First-principles data

Pb2SnV6O18 (R3m) by r2SCAN meta-GGA => maximum site-projected spin moment 0.000 μB